Calculated properties

Task: estimate the r2SCAN+U+rVV10 result for CrSn₂F₆ (chromium tin fluoride) (P1̄).
Answer: energy of formation -2.5 eV per atom

Task: estimate the DFT (r2SCAN) result for PbPdF₄ (lead palladium fluoride) (I4/mcm).
Answer: energy of formation -2.0 eV per atom

Task: estimate the r2SCAN+U result for BaMnF5 (P212121).
Answer: energy of formation -3.5 eV per atom

Q: What does r2SCAN+U give for FeTiSbO₆ (P4₂nm)?
A: The energy of formation is -2.2 eV per atom.

Task: estimate the r2SCAN+rVV10 result for Sr₃Sb₂ (strontium antimonide) (P3̄m1).
Answer: energy of formation -1.2 eV per atom

Q: What does DFT (r2SCAN) give for Gd4Al4O11 (Pm)?
A: The energy of formation is -3.4 eV per atom.

Q: What does r2SCAN+U give for CoSn(BO₃)₂ (R3̄)?
A: The energy of formation is -2.2 eV per atom.

Task: estimate the DFT (r2SCAN) result for Ba3Ga2N4 (Pnna).
Answer: energy of formation -0.7 eV per atom